Computed values

Compound; Symmetry; Case; Functional; Isotropic ¹⁷O hyperfine coupling a [MHz]; Axial ¹⁷O hyperfine coupling b (A∥ = a + 2b) [MHz]; Quadrupole coupling eQVzz/h of ¹⁷O [MHz]; Net spin on the atom (in its Voronoi cell) [electrons]
quartz (SiO2); P3221, no. 154; complex of an interstitial Cu atom and substitutional B on the Si site, charge +1, spin 1/2, about C1 symmetry, nucleus: O with 1 B at 1.54 Å, 1 Si at 1.66 Å and 1 Cu at 2.00 Å, 2.0 Å from the atom with the most spin; DD-PBE0 on HSE06 geometries; -47.7; -9.21; 6.45; 0.046